{"formula": "ErAs (100) contact to InGaO₃ (0001), fit 2", "xc": "r2SCAN+rVV10 with HSE06 band edges", "remark": "this method failed a lab check: a barrier's change between two metals on one substrate; 4f levels left out", "electron barrier [eV]": -0.0144, "hole barrier [eV]": 3.31}